rhombohedral NbHfCN(11-20) surface (R3m, rhombohedral) (4.8 Å thick) was studied in r2SCAN, where its work function φ equals 3.61 eV.
Experiment gives MoO2 (P21/c) a work function of 5.9 eV (photoemission spectroscopy). Within LDA, rutile MoO2(1 0 0) surface (P42/mnm, tetragonal) (7.0 Å thick) (remark: doubtful) is found to have a work function φ of 4.84 eV.